Computed values

| Formula | Symmetry | Method | Density [g/cm³] | Energy above competing phases [meV/atom] | Cohesive energy [eV/atom] | States at Fermi level [per eV per atom] |
|---|---|---|---|---|---|---|
| MoNiAs | Pnma | DFT (r2SCAN) | 9.44 | 78 | 4.56 | 0.50 |